First-principles data

## monoclinic HfO₂, In–Cu complex (In_Hf–Cuᵢ), charge +1, spin 1/2, about C1 symmetry, nucleus: Cu with 4 O at 1.90 to 1.93 Å, 1 In at 2.51 Å and 1 Hf at 2.58 Å, part of the defect and with the most spin
HSE06 results
remark: transition-metal guests' couplings missed their lab check; much of the isotropic part may be the PAW potential's error; the orbital term is left out, and may be large
isotropic ⁶³Cu hyperfine coupling a: -367 MHz